Within OFR2, a neutral Cd-on-Tl antisite in TlCdSb (Pnma) (24-atom cell, from the pure elements) (remark: doubtful: it includes the strain energy of another functional's geometry) is found to have a formation energy E_f of 0.7 eV.

Within MACE-MPA-0 (machine-learned potential), PdGeBi (C2/m) is found to have a bulk modulus B0 of 64 GPa.

the (11-20) V2CS surface (#166) (4.6 Å film) was studied in LDA (remark: doubtful: it includes the strain energy of another functional's geometry), where its specific surface energy equals 2.5 J m-2.

Within r²SCAN, ZnAg2Ca3 (#65) (remark: doubtful: it includes the strain energy of another functional's geometry) is found to have an E_f of -0.2 eV per atom.

PtCa2O4 (#55) was studied in HISS+SOC, where its theoretical bandgap equals 3.9 eV.

Within HLE17, the (11-20) Al2B2P3Sb surface (#160) (3.7 Å film) is found to have an electron affinity (EA) of 5.1 eV.

The (0001) surface of Sc2Pd2Sn (R-3m) (4.9 Å film) was studied in rMS-RPBEl (remark: doubtful: it includes the strain energy of another functional's geometry), where its specific surface energy equals 1.2 J m-2.

ZrSnBr6 (#12) was studied in HISS+SOC (remark: doubtful), where its conduction-band effective mass equals 0.97 m_e.

Within r²SCAN, Au2PdCo3Y6C3 (#12) is found to have an atomic volume of 18 Å³/atom.

Within r²SCAN, a Ti-on-vanadium substitution (Ti_V) in spinel VMg2O4 (1 in 4) is found to have a substitution energy E_sub of -2.4 eV.

Within PBEsol, a W-on-Ta substitution (W_Ta) in GaCuTa4 (#124) (1 in 16) is found to have a density of states N(E) averaged over approximately EF ± 0.4 eV of 0.731 states/eV per atom.

A neutral missing C atom (v_C) (site 2 of 4) in Ti5NbC6 (#10) (24-atom cell, from the pure elements) was studied in TM (remark: doubtful: it includes the strain energy of another functional's geometry), where its formation energy E_f equals 1.1 eV.

the (1 1 0) bismuth niobate surface (#36) (3.8 Å film) was studied in r²SCAN, where its average nearest-neighbor distance equals 1.952 Å, its separation of the film's two opposite outermost atomic planes equals 3.738 Å and its shortest interatomic contact equals 1.732 Å.

BaCa2ScTi2O9 (P-3m1) was studied in SevenNet-0 (machine-learned potential), where its atomic volume equals 13 Å³/atom.

Within HSE06, a neutral missing Hg atom (v_Hg) in ZnHg3S4 (#215) (32-atom cell, from the pure elements) (remark: doubtful: it includes the strain energy of another functional's geometry) is found to have a formation energy E_f of 3.6 eV.

Within HSE06, the (11-20) PdPt2Te6 surface (#162) (10.5 Å film) (remark: doubtful: the cell, or its vacuum, may be too small for this result) is found to have an E_vac − EF of 5.1 eV.

Within vdW-DF2, NiFeGe4 (#65) is found to have a density of states N(E) averaged over approximately EF ± 0.4 eV of 0.375 states/eV per atom, a spin polarization around the Fermi energy of 13.19 % and a largest single-site spin moment (m_max) of 0.828 μB.

Within r²SCAN, a neutral missing Au atom (v_Au) in InAuMg2 (#123) (32-atom cell, from the pure elements) is found to have a formation energy E_f of 1.0 eV.

Within HSE06, Zn3NbTi2 (#123) (remark: doubtful: it includes the strain energy of another functional's geometry) is found to have an E_f of -0.1 eV per atom.

A neutral missing O atom (v_O) (4-fold site) in IrCa2O4 (#65) (28-atom cell) was studied in r²SCAN, where its density of states N(E) averaged over approximately EF ± 0.4 eV equals 0.444 states/eV per atom.

the (0 1 0) Ag2K2GeSe4 surface (#70) (10.2 Å film) was studied in r²SCAN, where its specific surface energy equals 0.3 J m-2.

NbFeGe (Pnma) was studied in r2SCAN+rVV10, where its density of states N(E) averaged over approximately EF ± 0.4 eV equals 0.680 states/eV per atom.

Within PBEsol, a Sn-on-Al substitution (Sn_Al) in Al2Co2Ti (#139) (1 in 10) is found to have a unit-cell parameter a of 2.773 Å, a length of lattice vector c of 17.22 Å, an average distance from the dopant site to its 13 nearest neighbors of 2.778 Å and a relative change in mean atomic volume of 1.969 %.

A Ti-on-Ta substitution (Ti_Ta) in Ni3Ta (#223) (1 in 8) was studied in HSE06, where its density of states N(E) averaged over approximately EF ± 0.4 eV equals 0.555 states/eV per atom.

A neutral Ir vacancy (site 3 of 3) in Y2Ir4Ge3Si (P-4m2) (30-atom cell, from the pure elements) was studied in r²SCAN, where its formation energy E_f equals 1.7 eV.

Within HISS, the (1 0 0) Y2Be2SiO7 surface (#113) (10.9 Å film) is found to have a theoretical bandgap of 6.3 eV.

A Ti-on-Ta substitution (Ti_Ta) (site 1 of 2) in monoclinic tantalum ditelluride (#12) (1 in 9) was studied in rev-vdW-DF2, where its substitution energy E_sub equals -1.0 eV.

Within LDA, the (1 0 0) Ag2Ca3F8 surface (#10) (13.3 Å film) (remark: doubtful: it includes the strain energy of another functional's geometry) is found to have a specific surface energy of 0.4 J m-2.

Cd substituting for Zn (8-fold site) in Ca2Ag4Zn3Al (C222) (1 in 9) was studied in PBEsol (remark: doubtful), where its density of states N(E) averaged over approximately EF ± 0.4 eV equals 0.417 states/eV per atom.

A Cd-on-Al substitution (Cd_Al) in AlGaSc2N4 (#10) (1 in 4) was studied in HSE06, where its theoretical maximum bandgap in the neighbourhood of the Fermi energy equals 2.425 eV and its theoretical E_gap (HOMO-LUMO) equals 0.000 eV.

Within r2SCAN+rVV10, Sn substituting for Ga (site 1 of 2) in HfTiFe2Ir2Ga2 (P-4m2) (1 in 8) (remark: doubtful) is found to have a net spin magnetic moment per cell of 0.960 μB and a largest single-site spin moment (m_max) of 1.233 μB.

the (1 1 0) CsCl-type TlSm surface (5.5 Å film) was studied in SevenNet-l3i5 (machine-learned potential), where its specific surface energy equals 0.5 J m-2.